## HfTi4N4 [I4/m], (310) surface
DFT-r2SCAN results
surface energy per unit area: 1.61 J m-2

## (011)-oriented double perovskite Sr$_{2}$InReO$_{6}$ surface
DFT-r2SCAN results
surface energy per unit area: 0.63 J m-2

## (102)-oriented BeAl$_{2}$SiN$_{4}$ surface [I-42m, No. 121]
DFT-r2SCAN results
surface energy per unit area: 2.59 J m-2

## (001)-oriented Mg$_{4}$Ga$_{8}$Sn$_{4}$AsN$_{15}$ surface [Cm, No. 8]
DFT-r2SCAN results
remark: may be polar
surface energy per unit area: 1.66 J m-2

## (101)-oriented KPbBi surface [Imm2, No. 44]
RPBE results
surface energy per unit area: 0.15 J m-2

## BiSb2Te4 [R-3m], (0001) surface
r2SCAN+D4 results
surface energy per unit area: 0.15 J m-2

## PdHf14ZrO32 [P1], (111) surface
DFT-r2SCAN results
remark: may be polar
surface energy per unit area: 1.32 J m-2

## (101)-oriented Ba$_{2}$CdTe$_{3}$ surface [Pnma, No. 62]
r2SCAN+rVV10 results
surface energy per unit area: 0.48 J m-2

## (10-17)-oriented Ca$_{2}$AsI surface [R-3m, No. 166]
r2SCAN+rVV10 results
surface energy per unit area: 0.54 J m-2

## Bi2WO6 [Aea2], (131) surface
DFT-r2SCAN results
surface energy per unit area: 0.61 J m-2

## (010)-oriented SrCaAl$_{2}$Si$_{2}$N$_{6}$ surface [P1, No. 1]
DFT-r2SCAN results
surface energy per unit area: 1.47 J m-2

## (112)-oriented Lu$_{3}$Ge$_{4}$ surface [Cmcm, No. 63]
DFT-r2SCAN results
surface energy per unit area: 1.09 J m-2

## (110)-oriented YFe$_{2}$SiC surface [Cmcm, No. 63]
r2SCAN+rVV10 results
surface energy per unit area: 2.44 J m-2

## (110)-oriented Ca$_{23}$NiHf$_{4}$O$_{32}$ surface [Cmmm, No. 65]
DFT-r2SCAN results
surface energy per unit area: 0.82 J m-2

## Pb4TiO6 [Cc], (111) surface
DFT-r2SCAN results
surface energy per unit area: 0.24 J m-2

## (20-21)-oriented GdGa$_{3}$ surface [P6$_{3}$/mmc, No. 194]
DFT-r2SCAN results
surface energy per unit area: 1.06 J m-2

## (210)-oriented Ta$_{2}$MoBe$_{2}$ surface [P4/mbm, No. 127]
DFT-r2SCAN results
surface energy per unit area: 3.13 J m-2

## (110)-oriented Cu$_{2}$ZnGeTe$_{3}$S surface [P1, No. 1]
DFT-r2SCAN results
remark: may be polar
surface energy per unit area: 0.40 J m-2

## (210)-oriented spinel CdAl$_{2}$Se$_{4}$ surface
DFT-r2SCAN results
surface energy per unit area: 0.51 J m-2

## (100)-oriented Ac$_{2}$S$_{3}$ surface [Pnma, No. 62]
DFT-r2SCAN results
surface energy per unit area: 0.51 J m-2

## (01-15)-oriented Zn$_{2}$Al$_{2}$O$_{5}$ surface [R3m, No. 160]
DFT-r2SCAN results
surface energy per unit area: 1.28 J m-2

## (110)-oriented ordered GeTe$_{0.75}$S$_{0.25}$ surface [P2/c, No. 13]
r2SCAN+rVV10 results
surface energy per unit area: 0.34 J m-2

## (110)-oriented La$_{3}$BiO$_{2}$ surface [I4/mmm, No. 139]
DFT-r2SCAN results
surface energy per unit area: 0.69 J m-2

## (20-21)-oriented RbNi$_{2}$Al$_{9}$ surface [P6/mmm, No. 191], no spin
DFT-r2SCAN results
surface energy per unit area: 1.04 J m-2

## (0001)-oriented BiTa$_{7}$O$_{19}$ surface [P-6c2, No. 188]
DFT-r2SCAN results
surface energy per unit area: 1.56 J m-2

## (010)-oriented K$_{3}$In$_{2}$Te$_{4}$ surface [Pnnm, No. 58]
DFT-r2SCAN results
surface energy per unit area: 0.20 J m-2

## hexagonal La3ZnAlS7 [P63], (10-10)-oriented surface
DFT-r2SCAN results
surface energy per unit area: 0.63 J m-2

## (11-20)-oriented GaAlAsP surface [R3m, No. 160]
r2SCAN+rVV10 results
surface energy per unit area: 0.99 J m-2

## (102)-oriented GdMoO$_{5}$ surface [P2$_{1}$/c, No. 14]
DFT-r2SCAN results
remark: perhaps lowered by a distortion
surface energy per unit area: 0.54 J m-2

## (110)-oriented Ca$_{2}$CdN$_{2}$ surface [I4/mmm, No. 139]
r2SCAN+rVV10 results
surface energy per unit area: 0.79 J m-2

## (10-1)-oriented Sc$_{6}$Sb$_{5}$Se surface [C2/m, No. 12]
DFT-r2SCAN results
surface energy per unit area: 0.54 J m-2

## Zr5AlSb3 [P63/mcm], (21-30) surface
DFT-r2SCAN results
surface energy per unit area: 1.41 J m-2